Computed values

Si3C2Ge(100) (Imm2, #44), 6.4-Å-thick slab
functional: PET-OMAD-S (machine-learned potential)
E_surf: 1.7 J m⁻²

CaGaAl2As(11-20) (P3m1, #156), 6.3-Å-thick slab
functional: GGA-PBE
E_surf: 0.7 J m⁻²

B2 AuZn(110), 13.5-Å-thick slab
functional: GGA-PBE
E_surf: 0.7 J m⁻²

Sc2In2AlN5(010) (Imm2, #44), 4.5-Å-thick slab
functional: optB88-vdW
remark: doubtful: it includes the strain energy of another functional's geometry
E_surf: 1.0 J m⁻²